Calculated properties

Formula	Symmetry	System	Functional	Remark	Surface energy [J/m2]
ordered Zr₀.₅Ti₀.₅O₂(100)	C2/m, monoclinic	10.1 Å thin film	SevenNet-0 (machine-learned potential)	-	1.0
Al₃P₂As(010)	Imm2, orthorhombic	5.9 Å thin film	r2SCAN	doubtful: it includes the strain energy of another functional's geometry	1.1